DFT-r2SCAN run on YPtCu [P-6m2] finished: interband ε2 (3 eV) = 14, interband ε2 (5 eV) = 7.2
DFT-r2SCAN run on hR24-WB3 [R-3m] finished: interband ε2 (0.5 eV) = 27, interband ε2 (0.75 eV) = 17, interband ε2 (1 eV) = 13, interband ε2 (1.25 eV) = 12, interband ε2 (1.5 eV) = 12, interband ε2 (2 eV) = 12
DFT-r2SCAN run on Ca-Ag-In-Ga compound Ca2Ag3InGa4 [P-4m2] finished: interband ε2 (3 eV) = 11, interband ε2 (5 eV) = 4.5
DFT-r2SCAN run on Mg-Ni-Al compound Mg2Ni2Al [C2/c] finished: interband ε2 (0.5 eV) = 115, interband ε2 (0.75 eV) = 64, interband ε2 (1 eV) = 36, interband ε2 (1.25 eV) = 28, interband ε2 (1.5 eV) = 28, interband ε2 (2 eV) = 17
DFT-r2SCAN run on Pt-Cu-Au-Zn compound PtCu2AuZn4 [Pmm2] finished: interband ε2 (3 eV) = 6.1, interband ε2 (5 eV) = 6.0
DFT-r2SCAN run on La-Y-Cu compound LaY2Cu [P4mm] finished: interband ε2 (3 eV) = 9.8, interband ε2 (5 eV) = 5.5
r2SCAN+rVV10 run on AgSb2Se4 [C2/m] finished: interband ε2 (0.5 eV) = 9.3, interband ε2 (0.75 eV) = 4.2, interband ε2 (1 eV) = 2.7, interband ε2 (1.25 eV) = 2.8, interband ε2 (1.5 eV) = 3.4, interband ε2 (2 eV) = 8.7
DFT-r2SCAN run on magnesium nickel germanide (Mg2Ni3Ge2) [Pmma] finished: interband ε2 (3 eV) = 10, interband ε2 (5 eV) = 7.2
DFT-r2SCAN run on Y2ZnAl3 [P63/mmc] finished: interband ε2 (0.5 eV) = 59, interband ε2 (0.75 eV) = 46, interband ε2 (1 eV) = 30, interband ε2 (1.25 eV) = 19, interband ε2 (1.5 eV) = 17, interband ε2 (2 eV) = 21
DFT-r2SCAN run on Mg-Al-Sn compound Mg6AlSn [P4/mmm] finished: interband ε2 (0.5 eV) = 49, interband ε2 (0.75 eV) = 21, interband ε2 (1 eV) = 51, interband ε2 (1.25 eV) = 43, interband ε2 (1.5 eV) = 38, interband ε2 (2 eV) = 28
DFT-r2SCAN run on Sc-Mn-Ru compound ScMnRu [Imma] finished: interband ε2 (3 eV) = 20, interband ε2 (5 eV) = 8.9
DFT-r2SCAN run on Ti-Pt-Zn compound Ti5PtZn2 [I4/mmm] finished: interband ε2 (3 eV) = 18, interband ε2 (5 eV) = 7.3